Simulation summary

When N_O in a-InGaZnO4 (charge -1, as a nitride ion, with N bonded to Ga at 1.89 Å, Ga at 1.89 Å, Zn at 1.98 Å, Zn at 2.00 Å) is calculated with r2SCAN meta-GGA (remark: a learned potential made the glass), the highest harmonic wavenumber of the defect with the host atoms frozen is 713 cm^-1 and the atoms-in-molecules (AIM) charge on that nitrogen atom is -1.57 e.